C4H4O4Br2 in C2/c by r2SCAN+rVV10 shifted to the HSE06 gap => refractive index at 589 nm for light polarized at 14° to a 1.67, refractive index along the b axis at 589 nm 1.73, 589 nm refractive index for polarization 13° off the c-axis 1.87